compound & symmetry & case & method & remark & result \\
\hline
α2-Ti₃Al & - & (0001) slab, 6.9 Å thick layer & DFT (LDA) & - & work function 4.40 eV \\
PbHgTe₂ & R3m & - & optB86b-vdW & - & electron effective mass 0.27 mₑ \\
Sb₂SeTe₂ & R3m & 2D form, 1-layer slab & PBE+D3(BJ) & doubtful & ionisation energy 5.42 eV \\
PdNiGe₂ & Pmn2₁ & - & DFT (PBEsol) & - & formation energy per atom -0.41 eV per atom \\
CsMnI₃ & P6₃/mmc & Sr at the Cs position, on 1 of 6 sublattice sites & r2SCANh & - & calculated max. energy gap near EF 3.171 eV; calculated electronic gap between occupied and empty levels 0.421 eV; total magnetic moment per cell 1 μ_B; maximum local spin moment 4.550 μ_B \\
SrPdPtAs₂ & P4/nmm & (110) slab, 6.6 Å thick layer & DFT (PBEsol) & - & average nearest-neighbor distance 2.604 Å; slab thickness d between the centres of the outermost atoms 4.803 Å; separation of the closest pair of atoms 2.429 Å \\
matlockite-type BaFI & - & neutral F vacancy defect, 24-site supercell & DFT (PBEsol) & - & calculated max. energy gap near EF 2.710 eV; calculated electronic gap between occupied and empty levels 0.551 eV \\
SnSi4C3Ge2 & I-4m2 & - & PET-OMat-S (machine-learned potential) & - & incompressibility 114 GPa \\